rhombohedral SrIrAs₂ (space group R3̄m)
functional: DFT (r2SCAN)
magnitude of the Ir quadrupole coupling constant: 192 MHz
highest ν_NQR(Ir): 95.8 MHz

orthorhombic SrAuSn₄ (space group Cmcm)
functional: DFT (r2SCAN)
magnitude of the Au quadrupole coupling constant: 50.6 MHz
highest ν_NQR(Au): 26.6 MHz

triclinic C₁₁H₁₄AuCl₄NOS (space group P1̄)
functional: r²SCAN+rVV10
magnitude of the Au quadrupole coupling constant: 26.1 MHz
highest ν_NQR(Au): 14.9 MHz

SrHgCl6 (space group P-1)
functional: r²SCAN+rVV10
magnitude of the Hg quadrupole coupling constant: 440 MHz
highest ν_NQR(Hg): 225 MHz

tetragonal Ca₂IrZn₃Ge₄ (space group P4̄m2)
functional: DFT (r2SCAN)
magnitude of the Ir quadrupole coupling constant: 198 MHz
highest ν_NQR(Ir): 99.1 MHz

rhombohedral NiIr₂Sn₄ (space group R3̄m)
functional: DFT (r2SCAN)
magnitude of the Ir quadrupole coupling constant: 392 MHz
highest ν_NQR(Ir): 196 MHz

monoclinic Rb₃LiOsO₄ (space group C2/c)
functional: DFT (r2SCAN)
magnitude of the Os quadrupole coupling constant: 581 MHz
highest ν_NQR(Os): 295 MHz

orthorhombic MgHg₂Se₃ (space group Imm2)
functional: r²SCAN+rVV10
magnitude of the Hg quadrupole coupling constant: 7.55 MHz
highest ν_NQR(Hg): 3.96 MHz

CaAu3In2 (space group P6/mmm)
functional: DFT (r2SCAN)
magnitude of the Au quadrupole coupling constant: 78.7 MHz
highest ν_NQR(Au): 42.0 MHz

rhombohedral Sr₂Ir₃Ge (space group R3̄m)
functional: DFT (r2SCAN)
magnitude of the Ir quadrupole coupling constant: 371 MHz
highest ν_NQR(Ir): 187 MHz

Y2RhIrGa (space group Imm2)
functional: DFT (r2SCAN)
magnitude of the Ir quadrupole coupling constant: 682 MHz
highest ν_NQR(Ir): 382 MHz

NiMnNp2S5 (space group Cmc21)
functional: DFT (r2SCAN)
magnitude of the Mn quadrupole coupling constant: 18.0 MHz
highest ν_NQR(Mn): 5.11 MHz